DFT results

Compound & System & Method & Remark & out-of-plane polarization at the film center normalized to the bulk value [%] \\
\hline
shorted FeCAP made of (111)-oriented Pca21 Hf$_{0.5}$Zr$_{0.5}$O$_2$ and Ru(0001) electrodes & 6 cation layers thick, ordered cation sublattice, hcp Ru matched to the film's in-plane cell, single-domain model with abrupt interfaces, polarization taken relative to cubic fluorite, Mo-substituted first electrode plane at the top interface, polarization pointing toward that interface & r2SCAN+rVV10 & not checked against measurements & 84 \\